DFT results

With r²SCAN + transition-state theory with a kT/h prefactor, we obtain for O-vacancy defect near the interface of an amorphous HfO$_2$ film on amorphous SiO$_2$ (model #2) (1.2 Å into the amorphous SiO2 from interface 1, total charge 0, reaction: Si-Si + H2O → Si-OH + H-Si) (remark: one path at one site in one model; not checked against measurements) a log10 of the zero-point-corrected forward rate per second (at 125 °C) of -10.7, a log10 of the zero-point-corrected forward rate per second (at 400 °C) of -0.8, a log10 of the zero-point-corrected reverse rate per second (at 125 °C) of -14.9 and a log10 of the zero-point-corrected reverse rate per second (at 400 °C) of -3.3.